{"compound": "Mo(PhEt) adsorbed on Mo(110) precovered with 8.0 O per nm²", "system": "1.12 nm² cell, PhEt: ethylbenzene", "method": "RPBE//rev-vdW-DF2", "remark": "the same calculation in rev-vdW-DF2 missed its lab check on clean surfaces; it binds differently on the clean surface", "adsorption energy difference from the bare surface (positive if weaker) [eV]": 0.49}
{"compound": "Ru(C6H6)(chd) adsorbed on Ru(10-15) precovered with 11.8 H per nm²", "system": "1.69 nm² cell, chd: 1,3-cyclohexadiene", "method": "rev-vdW-DF2", "remark": "this method missed its lab check on clean surfaces; an adsorbed state may be short-lived", "adsorption energy difference from the bare surface (positive if weaker) [eV]": 1.44}
{"compound": "RhCp(CO)2 adsorbed on Rh(111) precovered with 10.2 O per nm²", "system": "slab cell with a surface area of 1.57 nm²", "method": "rev-vdW-DF2", "remark": "this method missed its lab check on clean surfaces; it may split as it lands", "adsorption energy difference from the bare surface (positive if weaker) [eV]": 0.89}
{"compound": "HCl on the (111) surface of iridium precovered with 5.8 CO species per nm²", "system": "slab cell with a surface area of 1.03 nm²", "method": "optB88-vdW//rev-vdW-DF2", "remark": "the same calculation in rev-vdW-DF2 missed its lab check on clean surfaces; it binds differently on the clean surface", "adsorption energy difference from the bare surface (positive if weaker) [eV]": -0.05}
{"compound": "H₂ adsorbate on the NiSi(111) slab with mixed Ni–Si termination and a pre-existing H adlayer of 5.2 atoms/nm²", "system": "slab cell with a surface area of 1.16 nm²", "method": "optB88-vdW//rev-vdW-DF2", "remark": "the same calculation in rev-vdW-DF2 missed its lab check on clean surfaces; the search may have missed a lower arrangement of the layer; it binds differently on the clean surface", "adsorption energy difference from the bare surface (positive if weaker) [eV]": 0.06}
{"compound": "SiH₂Cl on the Si-terminated tetragonal MoSi₂(112) surface at an initial O coverage of 12.1 atoms/nm²", "system": "slab cell with a surface area of 1.24 nm²", "method": "rev-vdW-DF2", "remark": "this method missed its lab check on clean surfaces; the surface itself rearranges; an adsorbed state may be short-lived; the layer has a lower arrangement that the search missed; may include a further rebuilding of the surface", "adsorption energy difference from the bare surface (positive if weaker) [eV]": 0.55}
{"compound": "SiH₃SiHSiH₃ adsorbed on the Si-terminated CoSi₂(111) surface precovered with 16.1 Si atoms/nm²", "system": "slab cell with a surface area of 1.12 nm²", "method": "rev-vdW-DF2", "remark": "this method missed its lab check on clean surfaces; a bond is so stretched that an adsorbate may be little more than its pieces; an adsorbed state may be short-lived", "adsorption energy difference from the bare surface (positive if weaker) [eV]": 0.60}
{"compound": "atomic Si adsorbed on Co/Si-terminated CoSi(100) precovered with 14.1 Si per nm²", "system": "slab cell with a surface area of 1.56 nm²", "method": "optB88-vdW//rev-vdW-DF2", "remark": "the same calculation in rev-vdW-DF2 missed its lab check on clean surfaces; an adsorbed state may be short-lived; the clean surface's cell may differ in width", "adsorption energy difference from the bare surface (positive if weaker) [eV]": 0.21}